parallel InSe bilayer at 50% of the interlayer displacement from AbbA BccB to AbbA CaaC stacking, under a vertical pressure of 8 GPa, sites lettered from the bottom, anions in capitals
functional: DFT (LDA)
remark: not checked against measurements
energy (enthalpy) relative to AbbA BccB stacking: 117.12 meV per unit cell
interlayer spacing d (between the facing atomic planes): 2.434 angstrom

F impurity at the bcc Mo Σ5 (310)[001] symmetric tilt GB, interstitial, 3.19 solute atoms per nm²
functional: r²SCAN + Landauer transport
remark: this method missed its lab check on pure metals' clean boundaries
increase in resistance-area product over the clean boundary: 0.341 fΩ m²
Sharvin-corrected specific resistance: 1.01 fΩ m²
mean probability of electron backscattering at the interface: 55.3 %
ballistic Landauer conductance per unit area: 0.5490 ×10¹⁵ S/m²

gaseous PtBr4⁻, anion of: platinum tetrabromide
functional: ωB97M-V//ωB97X-D3(BJ)
spin multiplicity of the ground state: 2

interstitial H in amorphous In-Ga-Zn oxide (In:Ga:Zn = 2:1:3), 162-atom sample no. 2, Fermi level at the conduction band minimum, against ½H2
functional: HSE06 (relaxed in HSE06)
remark: a learned potential made the glass; the activation energy is too high, to judge by measurements
E_f + Em (lowest formation energy, long-range migration barrier), q = +1: -0.03 eV

the aqueous cleavage of the Si-N bond of Si(NH2)2F-NHSiH3 (a cluster model of silicon nitride) by HF2⁻, no further explicit waters, etchant at 1 mol/L, associative path
functional: LC-ωPBE-D3(BJ)/SMD//B3LYP-D4
remark: this method missed its lab check; probably overstates the barrier, as another protonated group would leave first; with so few waters the separated reactants lie too high, so the etchant seems too reactive; ωB97M-V's Si-N barriers are far below those from measured etch rates
Gibbs energy of activation at 25 °C taken as the largest increase from the reactants or any preceding minimum on or off the reaction path: 58.6 kJ/mol
log10 of the pseudo-first-order Eyring rate constant per bond in s⁻¹ at 25 °C and 1 mol/L etchant: 2.5

gas-phase abstraction pathway from VCl₄ + H to VCl₃ + HCl
functional: ωB97X-D3(BJ)
ΔS of reaction at 1 bar and 298 K: 46.8 J/(mol K)
ΔZPE of reaction: 12.3 kJ/mol

single Ir atom adsorbed on Rh(111)
functional: RPBE
remark: the same calculation in r2SCAN+rVV10 missed its lab check on metal adatoms; functionals disagree on its spin
adsorption energy referenced to the isolated gas-phase atom (negative if bound): -4.447 eV

H-covered amorphous InGaZnO₄ (12.0 H/nm², initially bare), reaction H(g) → H(surface), 1.16 nm² cell
functional: r²SCAN+rVV10
remark: not checked against measurements; a rebuilt layer, which a real surface needn't reach; one patch of a glass that a learned potential made
mean ΔE_rxn from zero up to this coverage: -2.72 eV

reaction Ru(C6H6)(chd)* → Ru(cyclo[CCHCHCHCHCH])(chd)* + H* on Ru(0001) precovered with 3.8 NH per nm², 1.59 nm² cell, chd: 1,3-cyclohexadiene
functional: harmonic transition-state theory on optB88-vdW//rev-vdW-DF2
remark: the same calculation in rev-vdW-DF2 missed its lab check on clean surfaces' barriers; may be too fast, as any rise to the separated fragments isn't counted
log10(kf/s⁻¹) at 200 °C: 6.3
log10(kf/s⁻¹) at 300 °C: 7.5
log10(kf/s⁻¹) at 400 °C: 8.3

perovskite SrHfO3, (001) film at +1% biaxial strain, space group Pnma
functional: DFT (PBEsol)
remark: not checked against measurements
strain energy referenced to the fully relaxed, stress-free cell: 13.0 meV per formula unit
mean biaxial stress (negative if compressive): 3.1 GPa

elemental silicon-I, interstitial Hf, charge +1, spin 3/2, about Td symmetry, nucleus: Si with 4 Si at 2.32 to 2.35 Å, 4.84 Å from the atom with the most spin, mean of 4 alike
functional: r²SCAN on HSE06 geometries
spin density integrated over the atom's Voronoi cell: 0.014 electrons

bond scission of adsorbed SiFN(CH₃)₂ that gives N(CH₃)₂* and SiF* on the Si-terminated (111) surface of CoSi₂
functional: optB88-vdW//rev-vdW-DF2
remark: not checked against measurements
reaction energy with each species adsorbed separately: 0.23 eV